Simulation summary

## InBN2 [P3m1]
SCAN results
calculated minimum direct band gap: 1.025 eV

## Sn2TiTaO6 [Pmm2], -1% biaxial strain in the (001) plane
DFT (r2SCAN) results
maximum first-shell bond length around tantalum: 2.342 Å
strain perpendicular to the (001) plane: 1.585 %

## hexagonal AlBNAs [#187]
PBE+D3(BJ) results
crystal density: 3.527 g/cm3
⟨d$_{NN}$⟩: 1.881 Å
unit-cell edge length a: 3.257 Å
lattice parameter c: 6.493 Å
As-site bond length averaged over the 3 nearest neighbours: 1.881 Å

## hexagonal Ru$_{3}$MnB$_{2}$C$_{2}$ [#187]
DFT (PBEsol) results
remark: doubtful
magnetization M: 0.2 μB per atom

## trigonal ZnCd$_{2}$S$_{2}$Se [#156], shear strain of +4.5% between the [0001] and [1-100] directions
GLLB-SC results
calculated band gap: 1.5 eV

## cubic SnAg$_{3}$ [#225]
DFT (PBEsol) results
electronic density of states near the Fermi level (within about 0.2 eV): 0.222 states/eV per atom
average band velocity magnitude at E$_{F}$: 11.53 10⁵ m/s

## monoclinic PdBr$_{2}$ (palladium bromide) [#15], shear strain of +2.4% between the [001] and [010] directions
GLLB-SC results
effective mass of electrons: 0.60 m0

## tetragonal CuNaClI [#123]
DFT (PBEsol) results
crystal density: 4.476 g/cm3
⟨d$_{NN}$⟩: 2.727 Å
unit-cell edge length a: 3.856 Å
lattice parameter c: 6.210 Å
Cu-site bond length averaged over the 6 nearest neighbours: 2.853 Å

## H4MgCdO4, sheet
DFT (r2SCAN) results
calculated band gap: 3.2 eV

## hexagonal TiN (titanium nitride) [#194], +1% [11-20] uniaxial strain
BLYP results
electronic density of states near the Fermi level (within about 0.2 eV): 0.537 states/eV per atom

## Ta$_{2}$Hg$_{2}$O$_{7}$ pyrochlore
HSEsol results
calculated band gap: 2.0 eV
experimental value: band gap = 1.8 eV

## ThCr2Si2-type SrPd2Sb2 [I4/mmm]
rev-vdW-DF2 results
volume: 25 Å³ per atom

## monoclinic Sn$_{4}$AsF$_{4}$Cl [#8], (010)-plane biaxial strain: +3%, cell clamped out of plane
rev-vdW-DF2 results
⟨d$_{NN}$⟩: 2.328 Å
shortest Sn–neighbor distance in the first coordination shell: 2.126 Å
maximum first-shell bond length around tin: 2.971 Å

## SnS$_{2}$ (tin disulfide), atomically thin sheet
LAK results
hole effective mass m$_{h}$* harmonically averaged over directions: 0.945 m0

## LuNbS6, 2D slab, uniaxial ΔL/L0 = +1.5% along the in-plane direction orthogonal to a shortest lattice vector
DFT (PBEsol) results
electron work function: 5.9 eV

## tetragonal Pd$_{3}$Ag$_{3}$Au$_{2}$ [#99]
DFT (LDA) results
heat of formation: -0.1 eV/atom